compound; symmetry; theory; remark; mixing energy relative to Si3N4 and Ge3N4 in the Fd-3m structure [meV per atom]
Si5GeN8; R-3m; MACE-MPA-0 (machine-learned potential); -; 26.05
cubic Si2GeN4; Fd-3m; PBE+D3(BJ); doubtful: it includes the strain energy of another functional's geometry; -59.46